| formula | space group | theory | elastic stiffness constant C46 [GPa] |
|---|---|---|---|
| monoclinic SnMoO2 | P2/c | r2SCAN+U | -9.1 |